DFT results

formula & space group & system & method & remark & result \\
\hline
Sc$_{4}$PdIn$_{3}$ & - & (110)-cut slab, ca. 9 Å thick, in the ordered crystal's own setting, outermost In sites occupied by Tl & PBEsol & - & mean distance to the nearest neighbour 2.928 Å; height between the outermost atoms 7.184 Å; distance from a replaced site to the nearest atom of the rest of the film 3.049 Å \\
MgZrRhZn & F-43m & (110) surface, 9.1 Å film & r2SCAN & - & mean distance to the nearest neighbour 2.694 Å; distance between the film's outermost nuclei 7.008 Å; shortest distance between two atoms 2.595 Å \\
La$_{2}$GeI$_{2}$ & R$\bar{3}$m & isolated sheet, 1 monolayer & HSE06+D3 & - & mean distance to the nearest neighbour 3.167 Å; height between the outermost atoms 7.450 Å; lattice constant a 4.476 Å \\
(10-10) Au2LaMgZn2 surface & P-3m1, #164 & film thickness 7.8 Å & r2SCAN & - & mean distance to the nearest neighbour 2.675 Å; distance between the film's outermost nuclei 6.389 Å; shortest distance between two atoms 2.493 Å \\
V$_{2}$Mn$_{3}$Al & P4/mmm & (101) surface plane, 8.2 Å thick & r2SCAN & doubtful & mean distance to the nearest neighbour 2.554 Å; distance between the film's outermost nuclei 7.717 Å; shortest distance between two atoms 2.491 Å \\
Co$_{3}$PdNi & Cmcm & (001) surface plane, 6.0 Å thick & PBEsol & - & mean distance to the nearest neighbour 2.418 Å; distance between the film's outermost nuclei 4.429 Å; shortest distance between two atoms 2.355 Å \\
W$_{2}$S$_{3}$Se & P2$_{1}$/m & isolated sheet, 2-layer & r2SCAN+D3(BJ) & - & mean distance to the nearest neighbour 2.424 Å; height between the outermost atoms 9.615 Å; mean spacing of the layers 6.240 Å \\
Mg$_{6}$Y$_{2}$Zr & P6/mmm & (11$\bar{2}$0) surface plane, 8.9 Å thick & r2SCAN & - & mean distance to the nearest neighbour 3.054 Å; distance between the film's outermost nuclei 7.828 Å; shortest distance between two atoms 2.946 Å \\
NbMn$_{4}$P$_{2}$ & P4$_{2}$/mnm & (001) surface plane, 7.2 Å thick & r2SCAN & - & mean distance to the nearest neighbour 2.227 Å; distance between the film's outermost nuclei 5.684 Å; shortest distance between two atoms 2.016 Å \\
Ti$_{4}$CO & I4$_{1}$md & (110) surface plane, 4.9 Å thick & r2SCAN & - & mean distance to the nearest neighbour 2.027 Å; distance between the film's outermost nuclei 3.761 Å; shortest distance between two atoms 1.964 Å \\
antifluorite magnesium germanide & - & (110) surface plane, 6.7 Å thick & r2SCAN & - & mean distance to the nearest neighbour 2.717 Å; distance between the film's outermost nuclei 4.706 Å; shortest distance between two atoms 2.681 Å \\
Fr2RbNbTe4 & I-42m & (100) surface, 18.4 Å film & HSE06 & doubtful: the cells may differ in a second way, such as a distortion that only some of them made, so their differences needn't come from the stated change & mean distance to the nearest neighbour 3.071 Å; distance between the film's outermost nuclei 17.52 Å \\